DFT results

W-Mo-Pt compound WMo2Pt (P4/mmm, #123) by DFT (r2SCAN) → bulk resistivity × MFP, directional mean 6.032 10⁻¹⁶ Ω m², ab-plane ρ × λ 6.363 10⁻¹⁶ Ω m², product of resistivity and electron mean free path along the c direction 5.463 10⁻¹⁶ Ω m², ν (Hill average) 0.316, longitudinal acoustic velocity (polycrystalline average) 5.449 km s⁻¹, polycrystalline transverse sound velocity 2.829 km s⁻¹
zirconium vanadium carbide ZrVC (R3m, #160) by DFT-PBEsol → bulk resistivity × MFP, directional mean 9.101 10⁻¹⁶ Ω m², ab-plane ρ × λ 9.232 10⁻¹⁶ Ω m², product of resistivity and electron mean free path along the c direction 8.849 10⁻¹⁶ Ω m², ν (Hill average) 0.339, longitudinal acoustic velocity (polycrystalline average) 6.259 km s⁻¹, polycrystalline transverse sound velocity 3.092 km s⁻¹
hcp Y (P63/mmc) by DFT-PBEsol → bulk resistivity × MFP, directional mean 9.852 10⁻¹⁶ Ω m², ab-plane ρ × λ 13.89 10⁻¹⁶ Ω m², product of resistivity and electron mean free path along the c direction 6.229 10⁻¹⁶ Ω m², ν (Hill average) 0.240, longitudinal acoustic velocity (polycrystalline average) 4.072 km s⁻¹, polycrystalline transverse sound velocity 2.381 km s⁻¹; vs measured: Poisson's ratio = 0.24 (polycrystal, 298 K), longitudinal speed of sound = 4.1 km/s (293 K), transverse speed of sound = 2.52 km/s
TaAs2 (I4/mmm) by DFT-PBEsol → bulk resistivity × MFP, directional mean 7.476 10⁻¹⁶ Ω m², ab-plane ρ × λ 7.370 10⁻¹⁶ Ω m², product of resistivity and electron mean free path along the c direction 7.698 10⁻¹⁶ Ω m², ν (Hill average) 0.257, longitudinal acoustic velocity (polycrystalline average) 5.008 km s⁻¹, polycrystalline transverse sound velocity 2.862 km s⁻¹
TiMo2Al (P4/mmm) by DFT (r2SCAN) → bulk resistivity × MFP, directional mean 11.36 10⁻¹⁶ Ω m², ab-plane ρ × λ 18.47 10⁻¹⁶ Ω m², product of resistivity and electron mean free path along the c direction 6.416 10⁻¹⁶ Ω m², ν (Hill average) 0.291, longitudinal acoustic velocity (polycrystalline average) 6.255 km s⁻¹, polycrystalline transverse sound velocity 3.393 km s⁻¹
titanium molybdenum nitride TiMoN (P3m1, #156) by DFT (r2SCAN) → bulk resistivity × MFP, directional mean 10.90 10⁻¹⁶ Ω m², ab-plane ρ × λ 11.40 10⁻¹⁶ Ω m², product of resistivity and electron mean free path along the c direction 10.03 10⁻¹⁶ Ω m², ν (Hill average) 0.275, longitudinal acoustic velocity (polycrystalline average) 7.660 km s⁻¹, polycrystalline transverse sound velocity 4.266 km s⁻¹
zirconium niobium silicide ZrNbSi (P3m1, #156) by DFT (r2SCAN) → bulk resistivity × MFP, directional mean 12.71 10⁻¹⁶ Ω m², ab-plane ρ × λ 10.41 10⁻¹⁶ Ω m², product of resistivity and electron mean free path along the c direction 22.74 10⁻¹⁶ Ω m², ν (Hill average) 0.346, longitudinal acoustic velocity (polycrystalline average) 5.442 km s⁻¹, polycrystalline transverse sound velocity 2.639 km s⁻¹
NiAg3 (P-6m2) by DFT (r2SCAN) → bulk resistivity × MFP, directional mean 8.778 10⁻¹⁶ Ω m², ab-plane ρ × λ 7.929 10⁻¹⁶ Ω m², product of resistivity and electron mean free path along the c direction 11.17 10⁻¹⁶ Ω m²